HISS + transition-state theory with r2SCAN prefactors run on vacant O site in amorphous In–Ga–Zn oxide (In:Ga:Zn = 10:1:1), 177-atom model no. 7 (remark: a learned potential made the glass; not checked against measurements; the highest saddle's energy is only estimated; corrected for the glass's own relaxation) finished: log D (base 10, D in cm²/s) for the +2 charge state at 100 °C = -19.3, log D (base 10, D in cm²/s) for the +2 charge state at 200 °C = -15.5, log D (base 10, D in cm²/s) for the +2 charge state at 300 °C = -13.1, log D (base 10, D in cm²/s) for the +2 charge state at 400 °C = -11.5
rev-vdW-DF2 run on adlayer of MoCp on Mo/N-terminated β-Mo2N(001), surface cell area 1.08 nm² finished: work function for an areal density of 0.9 adsorbates per nm² = 3.90 eV, mean atoms-in-molecules (Bader) net charge per adsorbate at 0.9 per square nanometre = 0.25 e, work function for an areal density of 2.8 adsorbates per nm² = 3.55 eV, mean atoms-in-molecules (Bader) net charge per adsorbate at 2.8 per square nanometre = 0.00 e, work function for an areal density of 3.7 adsorbates per nm² = 3.50 eV, mean atoms-in-molecules (Bader) net charge per adsorbate at 3.7 per square nanometre = 0.05 e
rev-vdW-DF2 run on BCl3 on B-precovered Mo(321) (23.4 B/nm²), surface cell area 1.11 nm² (remark: the surface itself rearranges; the layer rearranges into a lower form than its reference; an adsorbed state may be short-lived; the layer has a lower arrangement that the search missed) finished: shortest adsorbate-surface B-B bond length = 1.81 Å, minimum adsorbate–surface B–Mo distance = 2.42 Å, minimum adsorbate–surface Cl–Mo distance = 2.51 Å, length of the longest Cl-B bond within the adsorbed species = 1.97 Å
transition-state theory on optB88-vdW//r2SCAN+rVV10 (no better than guessing on published processes) run on pair of bare W(110) and, as its reference, amorphous SiO2 with 4.1 OH/nm², initial uptake of bis(cyclopentadienyl)dimethylhafnium after the inhibitor butanal (100 Pa; a full layer wherever it stays), precursor partial pressure 10 Pa (remark: r2SCAN+rVV10 missed its lab check on sticking probabilities; first steps on ideal surfaces, not a film's selectivity; one patch of a glass that a learned potential made; the limits are for a further step that takes 1 s or no time; the slab has a lower form; this approach missed its lab check on selectivity; uptake on W(110) is rough) finished: log10 uptake-rate ratio, W(110) over SiO2, at 350 °C (lower bound) = -5.5, maximum log10 ratio of uptake rates, W(110) over SiO2, at 350 °C (upper bound) = -4.0
ωB97M-V/SMD//B3LYP-D4 with no outer waters run on [Ni(H2O)6]²⁺ + C2H6O2 = [Ni(C2H6O2)(H2O)4]²⁺ + 2 H2O (aqueous), ligand, in any protonation state: ethylene glycol (remark: this method missed its lab check; the method's mean absolute error on like measurements is 8.1 log units) finished: log10 K_assoc at T = 25 °C = 1.2, standard Gibbs free energy of reaction at 25 °C = -6.6 kJ mol⁻¹
r2SCAN meta-GGA run on amorphous InGaO_x (In/Ga = 3/1), Ga atom (bonded to 4 O; to 5 O without the defect; 2.16 Å from the defect) at an O vacancy (charge +2; the missing O was bonded to 4 In and 1 Ga; nearest metals Ga at 2.2 Å, In at 2.2 Å, In at 2.4 Å, In at 2.5 Å and In at 2.6 Å) (remark: not checked against measurements; a learned potential made the glass; includes a lasting rearrangement of the glass; without the cell's charged background, about 0.2 eV higher per unit of positive charge; with the core hole its sign may differ) finished: initial-state ΔBE(Ga 1s) vs. the Ga mean in the defect-free film = 0.51 eV, initial-state Ga 1s core-level shift (CLS) from the same atom's binding energy in the pristine structure = 0.48 eV
r2SCAN+rVV10 run on CF3 adsorbed on the clean W(110) surface, molecularly adsorbed at 0.88 per nm² (remark: at best metastable, as a reacted form is lower in r2SCAN+rVV10) finished: deformation energy of the surface = 0.08 eV, ΔE_def of the adsorbate = 0.92 eV, interaction energy of the deformed adsorbate and surface = -3.61 eV, nonlocal dispersion component of E_ads = -0.29 eV, ΔZPE_ads = 0.00 eV, highest harmonic ν̃ of the adsorbate = 1141 cm⁻¹
ωB97M-V//ωB97X-D3(BJ) run on gas-phase abstraction Pt(CH3)2(cod) + CH3 → Pt(CH2)(CH3)(cod) + CH4, cod: 1,5-cyclooctadiene (remark: this method missed its lab check on transition metals' reaction enthalpies) finished: ΔrH(298 K) = -33.8 kJ mol⁻¹, molar Gibbs energy change on reaction at 100 °C and a pressure of 1 bar = -33.3 kJ mol⁻¹, molar Gibbs energy change on reaction at 200 °C and a pressure of 1 bar = -33.0 kJ mol⁻¹, molar Gibbs energy change on reaction at 300 °C and a pressure of 1 bar = -32.7 kJ mol⁻¹, molar Gibbs energy change on reaction at 400 °C and a pressure of 1 bar = -32.3 kJ mol⁻¹
a collision-limit estimate on ωB97M(2)//PBE0-D3(BJ) run on gas-phase reaction InF3(NH2Me) → InF3 + MeNH2 (remark: not checked against measurements) finished: maximum possible log10 k∞ at 200 °C, k∞ in s⁻¹ = 0.4, maximum possible log10 k∞ at 300 °C, k∞ in s⁻¹ = 3.4, maximum possible log10 k∞ at 400 °C, k∞ in s⁻¹ = 5.5
PBEsol on r2SCAN+rVV10 geometries run on shorted metal-ferroelectric-metal structure of Pca2_1 Hf0.5Zr0.5O2(001) with Ru(0001) as top and bottom electrodes, cation-ordered monodomain film of 8 cation layers, hcp Ru electrodes strained to the film lattice, sharp interfaces, P relative to cubic fluorite (remark: not checked against measurements; the electrode is strained by up to 5.9%) finished: normal component of the electric field within the film (negative if directed against the polarisation) = 1.1 MV/cm
LAK on r2SCAN geometries run on amorphous InGaZnO4 of low density (4.75 g/cm³), O atom (bonded to 2 In and 1 Zn; 3.20 Å from the defect) at interstitial H (charge -1; as a hydroxyl; nearest metals Ga at 2.3 Å, Zn at 2.4 Å, In at 2.6 Å, Zn at 2.9 Å and In at 3.0 Å) (remark: such values missed their lab check; a learned potential made the glass; metals trap two of the electrons, and in HSE06 such forms are almost never as stable as charge +1) finished: C_Q(¹⁷O) = 4.87 MHz
transition-state theory on HSE06-D3(BJ)//r2SCAN+rVV10 run on Cu2O(100) with 5.6 bridging OH per nm² (a model of copper's native oxide), reaction Mo(MeCp)(CO)2(NO) → C8H6MoNO3* + H* (by C-H scission; Mo(MeCp)(CO)2(NO) = dicarbonyl(methylcyclopentadienyl)(nitrosyl)molybdenum), 1.43 nm² cell, gas at 10 Pa (remark: r2SCAN+rVV10 missed its lab check on sticking probabilities; a lower path may exist; with estimated vibrations) finished: log10 of the first-order rate constant for reaction of the adsorbed species, in s⁻¹, at 250 °C = -5.4
optB88-vdW//rev-vdW-DF2 run on arsenopyrite-type RhP2 (remark: not checked against measurements) finished: enthalpy of formation (from solid Rh and black phosphorus) = -0.65 eV atom⁻¹
ωB97X-D3(BJ) run on gaseous SbFBr⁺, singlet, cation of: bromofluoroantimony finished: ZPE = 0.076 eV
r2SCAN on HSE06 geometries run on α-Al2O3, v(O)-v(O) associate, charge +1, spin 1/2, about Ci symmetry, nucleus: O with 4 Al at 1.86 to 1.99 Å, 1.94 Å from the atom with the most spin, mean of 2 alike finished: ¹⁷O quadrupole coupling constant = 1.78 MHz, spin-up minus spin-down electron count in the atom's Voronoi cell = 0.026 electrons
transition-state theory on HSE06-D3(BJ)//r2SCAN+rVV10 run on amorphous Si3N4 with 4.3 NH2 and 4.3 NH per nm², bis(ethylcyclopentadienyl)ruthenium adsorbed on a full inhibitor layer of butylamine (bound by BuNH2 → C4H11N*; 1.7 per nm²), less one molecule per cell,, 1.16 nm² cell (remark: not checked against measurements; one patch of a glass that a learned potential made; the slab has a lower form; with estimated vibrations) finished: kB T² d ln k_des/dT for molecular desorption at 250 °C = 1.01 eV, log10 of the molecular desorption rate constant in s⁻¹ at 150 °C = 6.2, log10 of the molecular desorption rate constant in s⁻¹ at 250 °C = 8.5, log10 of the molecular desorption rate constant in s⁻¹ at 350 °C = 10.0